First-principles data

1. W (110), bare, MoOCl4 adsorbed on a full inhibitor layer of trimethoxy(propyl)silane (bound by Si(nPr)(OMe)3 → SiC5H13O2* + CH2O* + ½ H2; 2.0 per nm²), supercell area 1.48 nm², p_gas = 10 Pa: transition-state theory on r2SCAN+rVV10 (remark: not checked against measurements; each molecule is taken to wait as the bound ion; the adsorbed precursor is ionized, so this holds only at about one per cell; with estimated vibrations) log10 of the equilibrium fractional coverage by the intact molecule at 400 °C, ignoring reactions 0.0
2. amorphous Si3N4 with 4.3 NH2 and 4.3 NH per nm², H2 adsorbed on a full inhibitor layer of acetic acid (bound by AcOH + NH2* → C2H3O2* + NH3; 4.3 per nm²), 1.16 nm² cell, gas at 10 Pa: transition-state theory on r2SCAN+rVV10 (remark: this method missed its lab check on layers' densities and losses; one patch of a glass that a learned potential made; the slab has a lower form) log10 of the equilibrium fractional coverage by the intact molecule at 250 °C, ignoring reactions -7.4